Within vdW-DF2, the tin rhenium sulfide SnReS4 (space group P3m1, No. 156) (under 1.5 GPa pressure) is found to have a near-Fermi-level density of states (DOS, window half-width ≈ 0.2 eV) of 0.435 states/eV per atom, a spin polarisation in the vicinity of the Fermi level of 70.79 % and a highest spin moment of any atom of 0.733 μB.
Within r2SCAN, Se (space group Pbam) (remark: doubtful) is found to have a near-Fermi-level density of states (DOS, window half-width ≈ 0.2 eV) of 0.495 states/eV per atom and an average Fermi velocity of 8.536 10⁵ m/s.
Y (space group Im-3m, No. 229) (under 6 GPa pressure) was studied in PBE, where its near-Fermi-level density of states (DOS, window half-width ≈ 0.2 eV) equals 2.312 states/eV per atom, its average Fermi velocity equals 2.953 10⁵ m/s and its enthalpy difference with respect to the hcp phase equals 118.2 meV/atom.
SbVBi2I2 (space group P-6m2) (on the lattice of SbTaBi2I2) was studied in LAK, where its near-Fermi-level density of states (DOS, window half-width ≈ 0.2 eV) equals 0.656 states/eV per atom, its spin polarisation in the vicinity of the Fermi level equals -3.23 % and its highest spin moment of any atom equals 2.482 μB.